{"formula": "(100)-oriented Cd₃Mg₂Se₂Te₃ surface", "sg": "#119", "case": "6.7-Å-thick slab", "xc": "WC", "remark": "doubtful: it includes the strain energy of another functional's geometry", "γ_surf [J/m^2]": 0.38}